DFT results

We ran r²SCAN on Ta$_{2}$WMo$_{6}$ (C2/m, No. 12) ([001] axis strained uniaxially by -2%) and found that its volume is 16.0 Å³ per atom.

We ran HISS on GdPdGa (P-62m, No. 189) and found that its volume is 20.1 Å³ per atom.

We ran MACE-MPA-0 (machine-learned potential) on In4Ga3AlAs8 (P-4m2) (-3% uniaxial strain along [110]) and found that its volume is 26.5 Å³ per atom.

When Ti$_{3}$Mo$_{4}$ (I4/mmm, No. 139) (biaxial ε$_{∥}$ = +1.6%, (001) plane) is calculated with EAM (force field), the volume is 16.5 Å³ per atom.

We ran HISS on ScGe$_{2}$ (Cmcm, No. 63) and found that its volume is 18.1 Å³ per atom.

We ran PET-MAD-S 1.6 (machine-learned potential) on In5GaAl2N4Sb4 (Pm) and found that its volume is 22.2 Å³ per atom.

We ran GGA-PBEsol on MgPd3 (Pmmn) (at 3 GPa) and found that its volume is 14.7 Å³ per atom.

When W7Ni (I4/mmm) is calculated with r²SCAN, the volume is 15.4 Å³ per atom.